Task: estimate the PET-OMAD-S (machine-learned potential) result for Ag2PdSn [P4/mmm] (remark: doubtful: the cell and its end members may not have kept one structure).
Answer: excess enthalpy over a mechanical mixture of Pm-3m Pd3Sn and Pm-3m Ag3Sn 15.96 meV atom⁻¹

Task: estimate the rSCAN result for Ag5PdSn2 [I4/mmm] (remark: doubtful: it includes the strain energy of another functional's geometry).
Answer: excess enthalpy over a mechanical mixture of Pm-3m Pd3Sn and Pm-3m Ag3Sn 3.250 meV atom⁻¹